According to DD-PBE0 on HSE06 geometries, a C-site vacancy complexed with F on the C site (VC–FC) in 4H-silicon carbide (4H polytype, charge 0, spin 1/2, on the quasi-cubic site of C and the quasi-cubic site of C, about C1 symmetry, nucleus: Si with 3 C at 1.88 to 1.96 Å and 1 Si at 2.43 Å, 2.96 Å from the atom with the most spin) has a net spin on the atom (in its Voronoi cell) of 0.034 electrons.